First-principles data

We ran DFT-r2SCAN on monoclinic HgZnSSe (Pm, No. 6) and found that its theoretical largest gap near EF is 0.431 eV and its theoretical highest occupied to lowest unoccupied eigenvalue gap is 0.431 eV.
When C11b Cr2Al (I4/mmm) is calculated with rSCAN, the DOS near EF (about ±0.4 eV) is 0.727 states/eV per atom.
We ran DFT-r2SCAN on the neutral point defect Pt(Ca) in monoclinic CaPt3P (Pm, No. 6) (30-atom cell) and found that its DOS near EF (about ±0.4 eV) is 0.375 states/eV per atom.
When the (100) surface of SrZn2Sn2 (P21/m) (4.7 Å film) is calculated with HSEsol, the theoretical band gap Eg is 0.00 eV.
When rhombohedral Sc4IrCoNi2 (R-3m, No. 166) is calculated with DFT-PBEsol, the mean atomic volume is 15.3 A^3/atom.
When the point defect Ca(Y) in monoclinic YCuS2 (P21/c, No. 14) (1 in 8) is calculated with DFT-r2SCAN, the lattice parameter along the a axis is 6.393 Å, the b lattice parameter is 6.985 Å, the cell length c is 6.763 Å, the mean dopant–neighbour distance over the 11 closest atoms is 3.044 Å and the relative change in mean atomic volume is 0.778 %.
We ran DFT-HSE06 on monoclinic InGaAl4P2Sb4 (Cm, No. 8) and found that its formation energy per atom is -0.35 eV per atom.
We ran DFT-r2SCAN on tetragonal BaSr8Ca4 (I4/m, No. 87) and found that its DOS near EF (about ±0.4 eV) is 1.226 states/eV per atom.
When tetragonal LaNiBN (100) (P4/nmm, No. 129) (3.7 Å film) is calculated with WC (remark: doubtful: it includes the strain energy of another functional's geometry), the surface energy σ is 1.83 J m-2.
When the point defect Si(In) in tetragonal Mg2AgInSe4 (I-42m, No. 121) (1 in 5) is calculated with TM, the theoretical largest gap near EF is 1.391 eV and the theoretical highest occupied to lowest unoccupied eigenvalue gap is 0.000 eV.
We ran DFT-PBEsol on tetragonal BeHgS2 (110) (I-42d, No. 122) (7.7 Å film) and found that its conduction band minimum below the vacuum level is 4.05 eV.
We ran DFT-PBEsol on the point defect Zr(Ti) in tetragonal TiNb2 (I4/mmm, No. 139) (1 in 9) and found that its substitution energy is 0.11 eV.
When Sb substituting for Si (site 2 of 3) in Fe11Si5 (Pm-3m) (1 in 10) is calculated with DFT-r2SCAN (remark: doubtful: the cell isn't fully relaxed), the DOS near EF (about ±0.4 eV) is 0.760 states/eV per atom, the spin polarization P close to the Fermi level is -32.14 %, the total spin moment ms of the cell is 41.24 μ_B and the largest single-site spin moment (m_max) is 2.729 μ_B.
We ran DFT-HSE06 on orthorhombic Sc5Rh6Ga (Immm, No. 71) and found that its DOS near EF (about ±0.4 eV) is 0.214 states/eV per atom.
We ran BEEF-vdW on orthorhombic Sr2HgAsSb (010) (Cmc21, No. 36) (16.7 Å film) (remark: doubtful: it includes the strain energy of another functional's geometry) and found that its surface energy σ is 0.66 J m-2.
When Mn substituting for Co in TaCoNiSi3 (R3m) (1 in 4) is calculated with SG4, the DOS near EF (about ±0.4 eV) is 0.304 states/eV per atom.
When the point defect Sn(Si) in cubic CrMnIrSi (F-43m, No. 216) (1 in 8) is calculated with DFT-r2SCAN, the lattice parameter along the a axis is 6.086 Å, the mean dopant–neighbour distance over the 8 closest atoms is 2.736 Å and the relative change in mean atomic volume is 2.066 %.
We ran AM05 on a neutral As interstitial in In2Al3PAs4 (P1) (30-atom cell) (remark: doubtful) and found that its total spin moment ms of the cell is 0.466 μ_B and its largest single-site spin moment (m_max) is 0.084 μ_B.
When rhombohedral Y2BiTe (R-3m, No. 166) is calculated with AM05, the DOS near EF (about ±0.2 eV) is 0.431 states/eV per atom and the mean carrier speed at the Fermi energy is 6.307 10⁵ m/s.
We ran PBEsol+D3 on SnSi2N4 (P21/m) and found that its reciprocal of the direction-averaged inverse hole effective mass is 1.227 mₑ.
When W substituting for La in rhombohedral LaAlO3 (R-3c) (1 in 8) is calculated with mBEEF, the total spin moment ms of the cell is 3 μ_B and the largest single-site spin moment (m_max) is 2.274 μ_B.
We ran DFT-r2SCAN on rhombohedral Ca2Mg3Ga (R-3m, No. 166) and found that its DOS near EF (about ±0.4 eV) is 0.574 states/eV per atom.
We ran r2SCAN+D4 on monoclinic MgHgZn2Se2S2 (Cm, No. 8) and found that its CBM effective mass is 0.15 mₑ.
When the neutral point defect V(Al) (site 3 of 4) in orthorhombic InGa2Al5N8 (Pmm2, No. 25) (32-atom cell, from the pure elements) is calculated with AM05 (remark: doubtful: it includes the strain energy of another functional's geometry), the defect formation enthalpy ΔHf is 6.82 eV.